Simulation summary

Within ωB97X-D3(BJ), the gas-phase reaction Hf(CH3O)(MeCp)2(CH3) + Si(O)(OSiH3)2 → Hf(OSi(CH3)(OSiH3)2)(CH3O)(MeCp)2 (second reactant: a molecular model of a silanone, which is an Si=O; surface modeled: silica) is found to have a Hf–C bond distance (reacting bond, first reactant) of 2.27 angstrom, a MBO of the reacting Hf–C bond in reactant 1 of 1.07 and a Hirshfeld charge q_Hf in reactant 1 of 0.56 e.